At the PBE level, the (11-20) surface plane of Al<sub>5</sub>P<sub>3</sub>Sb<sub>2</sub> [R3m] (4.1 Å thick film) shows an electron affinity (EA) of 3.68 eV.
According to r²SCAN, the (110) surface of AlN [F-43m] (9.3 Å film) has an electron affinity (EA) of 2.68 eV. Measurements on AlN (wurtzite, P63mc) find an electron affinity of 1.9 eV (298 K).
At the HSE06@PBE level, the (010) surface plane of SiGe [Pmm2] (hydrogen-terminated film, 5.9 Å thick) shows an electron affinity (EA) of 2.89 eV.
According to PBE+D4, the (11-20) surface plane of In<sub>2</sub>GaAs<sub>2</sub>Sb [P3m1] (4.3 Å thick film) has an electron affinity (EA) of 3.66 eV.
At the PBE+D3(BJ) level, the (0001) surface of corundum-type In2O3 [R-3c] (4.8 Å film) shows an electron affinity (EA) of 4.29 eV. In the lab, In2O3 (Ia-3) shows an electron affinity of 4.5 eV.
At the PBEsol level, the (110) surface plane of niobium(III) nitride [I4<sub>1</sub>md] (17.5 Å thick film) shows an electron affinity (EA) of 2.71 eV.
According to HSE06, the (001) surface plane of alpha-cristobalite silicon(IV) oxide (8.8 Å thick film) has an electron affinity (EA) of 4.02 eV. Experiment gives SiO2 (amorphous) an electron affinity of 0.9 eV (298 K).
At the PBEsol level, the (010) surface of Zn2HfSnO6 [P21/c] (8.0 Å film) shows an electron affinity (EA) of 4.56 eV.
According to r2SCAN+rVV10, the (10-10) surface plane of hexagonal-diamond germanium (hydrogen-terminated film, 6.9 Å thick) has an electron affinity (EA) of 3.46 eV.
According to HSE06@PBE, the (11-20) surface plane of SnGeSTe [R3m] (8.3 Å thick film) has an electron affinity (EA) of 3.77 eV.
According to PBEsol, a two-dimensional structure of SnPtTeSSe<sub>2</sub> (remark: doubtful) has an electron affinity (EA) of 4.44 eV.
At the r²SCAN level, the (110) surface plane of delta-H<sub>4</sub>NBr (14.0 Å thick film) shows an electron affinity (EA) of 1.44 eV.